DFT results

Crystal; Space group; Case; Theory; Remark; Result
luzonite Ga3AlAs4; P-43m, no. 215; Ti(i), an ordered alloy; r2SCAN; -; "Bader charge on Ti for defect charge state q = +2 1.24 e; Bader charge on Ti for defect charge state q = +1 1.07 e"
fluorinated anatase TiO2(101) surface bearing 10.3 F per nm²; -; "top Ti atom (originally bonded to 4 O and 2 F) carrying 3 Me2amd (the surface has 3 F fewer; Me2amd = N,N'-dimethylacetamidinate), 1.16 nm² cell"; r2SCAN+rVV10; "a state may be metastable; crowded by its periodic images"; "Ti Bader charge 2.21 e; total Bader charge of the ligands -1.18 e; distance the Ti atom is displaced outwards 2.44 Å; minimum bond length of the Ti atom to the surface 2.06 Å; no. of Ti-surface bonds left 1"